Computed values

With a dielectric-dependent hybrid + spin-orbit coupling, we obtain for the β-Al0.75In0.5Ga0.75O3/β-Ga2O3 heterojunction, pseudomorphic on β-In0.25Ga1.75O3(001) (remark: this method failed a lab check: barrier for holes) a valence band lineup (first layer measured from the second layer) of 0.00684 eV.

With HSE06 + spin-orbit coupling, we obtain for the InAs/Zn0.625Cd0.375S0.0625Se0.625Te0.3125 heterojunction, pseudomorphic on InAs(110) a valence band lineup (first layer measured from the second layer) of 0.434 eV, a theoretical Eg(first layer) of 0.300 eV and a theoretical Eg(second layer) of 1.30 eV.

With HSE06 + spin-orbit coupling, we obtain for the ZnSe1−xTex (x = 0.3125)/In0.625Al0.3125Ga0.0625P heterojunction, pseudomorphic on In0.625Ga0.375P(110) a valence band lineup (first layer measured from the second layer) of 0.146 eV, a theoretical Eg(first layer) of 1.88 eV and a theoretical Eg(second layer) of 2.16 eV.

Calculations on the KxNa1−xNbO3 (x = 0.5)/SrZrO3 heterojunction, pseudomorphic on SrSnO3(001) with a dielectric-dependent hybrid + spin-orbit coupling yield a valence band lineup (first layer measured from the second layer) of 0.673 eV, a theoretical Eg(first layer) of 2.87 eV and a theoretical Eg(second layer) of 5.89 eV.